With r²SCAN, we obtain for CoBe3 (Pm-3m) a total magnetic moment per atom of 0.0 μ_B/atom.
Calculations on Ho5O5Br3Cl2 (P4/n) with r²SCAN (remark: 4f moments left out) yield a total magnetic moment per atom of 0.0 μ_B/atom.
Calculations on Sr2MnO2(BO3) (Ima2) with r2SCAN+U yield a largest atom-resolved magnetic moment of 3.30 μB, a magnetic polarization J of 0.00 T and a min(E_non-FM) − EFM of -5 meV per magnetic atom.
With r²SCAN, we obtain for Ti2CSb (P63/mmc) a volume per atom of 15 Å^3/atom.